DFT results

r2SCAN+rVV10//rev-vdW-DF2 predicts that MoO2(HCl)(NH2)Cl(ads) on β-Mo2N(001) (Mo/N-term.) (remark: the same calculation in rev-vdW-DF2 missed its lab check; some starts fell apart, so it may be short-lived) has a formation energy (against Mo(s), HCl(g), NH3(g), H2O(g) and H2(g)) of -6.24 eV.
RPBE//rev-vdW-DF2 gives SiH3* on Ru(0001) at an acac precoverage of 2.5 nm⁻² (1.59 nm² cell, acac: acetylacetonate) (remark: the same calculation in rev-vdW-DF2 missed its lab check on clean surfaces) a formation energy (against SiH4(g) and H2(g)) of -1.36 eV.